Q: What does PBEsol give for an Ar interstitial defect in zinc-blende gallium arsenide [#216] (in the lowest form on its migration path) (remark: the same calculation in r2SCAN missed its lab check)?
A: The one third of the trace of the isotropic elastic dipole tensor, Tr(P)/3, in the 0 charge state (positive if the defect expands the lattice) is 11.9 eV.